First-principles data

Crystal; Symmetry; System; Theory; Result
monoclinic La4NbAs2Te; P2/m; -; DFT-r2SCAN; "mass per unit volume 6.219 g/cc; mean nearest-neighbor separation 2.993 Å; a 7.719 Å; b-axis lattice constant 4.285 Å; cell length c 7.797 Å; β (conventional cell) 106.5 °"
trigonal NaBaVF6; P312; biaxially strained by +0.5% in the (0001) plane; DFT (LDA); total magnetic moment per atom 0.22 μ_B/atom